When a full inhibitor layer of iodoethane (bound by EtI + H* → C2H5* + HI) on amorphous Al₂O₃ with 7.2×10¹⁴ OH/cm² (surface cell area 1.11 nm², 4.5 molecules nm⁻²) is calculated with HSE06-D3(BJ)//r2SCAN+rVV10 (remark: r2SCAN+rVV10 missed its lab check on layers' densities and losses; one patch of a glass that a learned potential made; the full layer is unfavourable at 200 °C and 100 Pa; the slab has a lower form), the mean reaction energy per molecule is 0.33 eV and the reaction energy for refilling the vacancy left by the most weakly bound molecule is 0.36 eV.